DFT results

crystal	space group	case	theory	remark	smallest-magnitude principal value of the ¹H hyperfine tensor [MHz]	middle principal ¹H HFC value by magnitude [MHz]	¹H principal hyperfine coupling constant (largest in magnitude) [MHz]
MgO	-	Na-H pair (Na_Mg–Hᵢ), charge -1, spin 1/2, about C3v symmetry, nucleus: H with 1 Na at 1.84 Å, 3 Mg at 1.86 Å and 4 O at 1.95 to 2.00 Å, part of the defect and with the most spin	HSE06 hybrid DFT	this charge is never the stable one	1246	1247	1247
BN	F-43m	C on N's site next to interstitial H, charge -1, spin 1/2, about Cs symmetry, nucleus: H with 1 N at 1.04 Å and 1 B at 1.39 Å, part of the defect, 1.39 Å from the atom with the most spin	HSE06 hybrid DFT	this charge is never the stable one	-20.3	-21.9	54.8
4H-CSi	-	complex of a substitutional vanadium impurity at the Si site and a H interstitial, 4H polytype, charge +1, spin 1/2, on the quasi-cubic site of Si, about C1 symmetry, nucleus: H with 1 C at 1.09 Å and 1 V at 1.85 Å, part of the defect, 1.85 Å from the atom with the most spin	HSE06 hybrid DFT	-	-17.9	19.8	-20.1